Computed values

BaCa2ZnSe4 in Cmcm / r2SCAN+rVV10 shifted to the HSE06 gap / long-wavelength index of refraction: 2.32 / high-frequency dielectric constant ε∞: 5.36 / n at 589 nm: 2.44 / long-wavelength birefringence: 0.034 / birefringence at 589 nm: 0.037 / Abbe number (νd): 14